Simulation summary

Crystal  Theory  Remark  log₁₀ of the upper-bound high-pressure-limit rate coefficient in s⁻¹ at 200 °C  log₁₀ of the upper-bound high-pressure-limit rate coefficient in s⁻¹ at 300 °C  log₁₀ of the upper-bound high-pressure-limit rate coefficient in s⁻¹ at 400 °C
gas-phase reaction Ge(NMe2) → Ge + NMe2  a collision-limit estimate on CCSD(T)//PBE0-D3(BJ)  not checked against measurements  -17.4  -11.5  -7.3